Simulation summary

PBEsol predicts that Ba2H2BrI [P4mm, No. 99] has a lowest ω_opt(Γ) (< 0 if imaginary) of 56.16 cm^-1, a direction-averaged optical dielectric constant of 4.448, a polarization-averaged long-wavelength refractive index of 2.109 and a ne − no of -0.010.